First-principles data

CdSnS2 (cadmium tin sulfide) (R3m, No. 160)
functional: PET-MAD-S 1.6 (machine-learned potential)
remark: without LO-TO splitting
highest phonon wavenumber at q = 0 (without LO–TO splitting): 277 cm^-1

ZrWN (zirconium tungsten nitride) (P3m1, No. 156)
functional: MACE-MPA-0 (machine-learned potential)
remark: without LO-TO splitting
highest phonon wavenumber at q = 0 (without LO–TO splitting): 350 cm^-1

hcp Ag (P63/mmc), at 4.5 GPa
functional: PET-OMat-S (machine-learned potential)
remark: without LO-TO splitting
highest phonon wavenumber at q = 0 (without LO–TO splitting): 179 cm^-1

BeH2 (beryllium hydride) (P42/mnm, No. 136)
functional: PET-OMAD-S (machine-learned potential)
remark: without LO-TO splitting
highest phonon wavenumber at q = 0 (without LO–TO splitting): 1705 cm^-1